Simulation summary

According to r²SCAN, an In atom (neighbours O at 2.12, 2.13, 2.18 and 2.32 Å; nearest metal Ga at 2.97 Å; 1.69 Å from the defect) with the most spin in its sphere at an O vacancy with one H 3.1 Å away (charge 0; as H on metal; the missing O was bonded to 1 In, 1 Ga and 1 Zn; the metals nearest to the vacant site are In at 1.7 Å, Zn at 2.2 Å, Zn at 3.2 Å, In at 3.4 Å and Ga at 3.4 Å) in a-InGaZnO4 at a low density of 4.75 g/cm³ (remark: not checked against measurements; a learned potential made the glass; this method's Ga and In couplings were 30 to 70% too small in two measured radicals; the isotropic part lacks core polarization; this form is never the stable one in HSE06) has an isotropic hyperfine interaction with the indium-115 nucleus of 5536 MHz, a smallest-magnitude eigenvalue of the In-115 hyperfine matrix of 5439 MHz, a ¹¹⁵In A-tensor principal value (middle by absolute value) of 5442 MHz and an A_max(¹¹⁵In) (hyperfine principal value of largest magnitude) of 5727 MHz.